Ru2 Si1 (Pnma)
functional: r2SCAN
remark: not checked against measurements
bulk ballistic conductance per area at 300 K (along [010]): 0.754 ×10¹⁵ S/m²

a-SiO2 slab with 4.1 surface OH per nm², reaction C2H5O* + H2 → EtOH + H* at a full inhibitor layer of ethanol (bound by EtOH + OH* → C2H5O* + H2O; 3.4 per nm²), 1.45 nm² cell, gas at 10 Pa
functional: transition-state theory on r2SCAN+rVV10
remark: this method missed its lab check on layers' densities and losses; one patch of a glass that a learned potential made; the slab has a lower form
Arrhenius activation energy of desorption of the gaseous product (250 °C): 0.36 eV
log10 of the prefactor of desorption of the gaseous product in s⁻¹ (250 °C): 16.0
log10 of the rate constant of desorption of the gaseous product in s⁻¹ (250 °C): 12.5

amorphous In-Ga-Zn-O (In:Ga:Zn = 5:1:6), O atom (bonded to 1 In and 3 Zn at 1.98 to 2.15 Å), defect-free, quenched sample 2
functional: LAK on r2SCAN geometries
remark: such values missed their lab check; a learned potential made the glass
quadrupole coupling C_Q of ¹⁷O: 0.95 MHz

the reaction MoO2(NH)Cl* → MoO2Cl* + NH* on Mo/N-terminated β-Mo2N(001)
functional: harmonic transition-state theory on rev-vdW-DF2
remark: this method missed its lab check on barriers
log10 of the backward rate constant in s⁻¹ (300 °C, per site at unit coverages): 4.0

the gas-phase dissociative ionization e⁻ + SiH3(OAc) → SiH3 + OAc⁺ (rearranged) + 2 e⁻
functional: ωB97M-V//ωB97X-D3(BJ)
remark: not checked against measurements
thermochemical threshold energy at 0 K: 12.56 eV

amorphous In-Ga-Zn oxide (In:Ga:Zn = 3:2:1), Ga atom (bonded to 5 O; to 6 O without the defect; 2.32 Å from the defect) at an O vacancy (charge +2; the missing O was bonded to 2 In and 2 Ga; nearest metals In at 2.2 Å, Ga at 2.2 Å, Ga at 2.3 Å, In at 2.4 Å and In at 3.0 Å)
functional: LAK on r2SCAN geometries
remark: such values missed their lab check; a learned potential made the glass; includes a lasting rearrangement of the glass
quadrupole coupling C_Q of ⁷¹Ga: -3.8 MHz

clean Cu(111), ordered monolayer of C6H6O (R-OH → RO* + ½ H2, R = phenyl), 5.21 molecules per nm², 2 per cell
functional: rev-vdW-DF2
remark: not checked against measurements
reaction energy per molecule (from the uncoated surface and the gas, negative if favourable): -0.38 eV
reaction energy per area (from the uncoated surface and the gas, negative if favourable): -2.0 eV/nm²
work function of the uncoated surface: 5.08 eV

gaseous SnH(NCMe), name: (acetonitrile)hydridotin
functional: ωB97M-V//ωB97X-D3(BJ)
remark: not checked against measurements
adiabatic electron affinity (the anion is in loosely held pieces): 1.06 eV

alpha-MoSi2
functional: PBEsol
remark: not checked against measurements
squared Drude plasma energy (along a): 4.95 eV²
squared Drude plasma energy (along c): 7.73 eV²

the reaction Ti(NH2)F3* + H* → Ti(NH2)F2* + HF* on N/Ti-terminated TiN(100)
functional: rev-vdW-DF2
remark: this method missed its lab check; freeing the products takes more than this barrier; a reactant or product has no intact minimum
activation barrier from the separately adsorbed reactants: 2.18 eV

amorphous In3GaZn2O8 capped with amorphous Al2O3, O vacancy (charge +2; 4.2 Å into the amorphous Al2O3 from the interface; nearest its centre are O at 1.9 Å, Al at 2.1 Å and Al at 2.3 Å) in a stack
functional: PBEsol on HSE06 geometries
remark: atoms' shifts narrowly missed their lab check; one small model of the interface; includes a wider rearrangement of the stack
initial-state Al 2p binding-energy shift caused by the defect (one atom 3.1 Å from the defect's centre): 0.29 eV
initial-state Al 2p binding-energy shift caused by the defect (one atom 3.2 Å from the defect's centre, the lower in value of 2 sorts there): -0.11 eV
initial-state Al 2p binding-energy shift caused by the defect (one atom 3.2 Å from the defect's centre, the higher in value of 2 sorts there): 0.12 eV
initial-state O 1s binding-energy shift caused by the defect (one atom 3.4 Å from the defect's centre, the lower in value of 2 sorts there): -0.43 eV
initial-state O 1s binding-energy shift caused by the defect (one atom 3.4 Å from the defect's centre, the higher in value of 2 sorts there): 0.30 eV

α-Al2O3, N(O)-N(O) complex, charge +1, spin 1/2, about C1 symmetry, nucleus: Al with 4 O at 1.76 to 2.22 Å and 2 N at 1.86 to 2.05 Å, 2.05 Å from the atom with the most spin
functional: r2SCAN on HSE06 geometries
remark: the isotropic part lacks core polarization
isotropic ²⁷Al hyperfine coupling a: -16.2 MHz
axial ²⁷Al hyperfine coupling b (A∥ = a + 2b): 3.60 MHz